Simulation summary

| crystal | symmetry | functional | cell volume per atom [Å³ per atom] |
|---|---|---|---|
| BaSrSnO$_4$ | Cmc2$_1$ | DFT-r2SCAN | 15.7 |
| MgCdS$_2$ | Pmmn | DFT-PBEsol | 18.6 |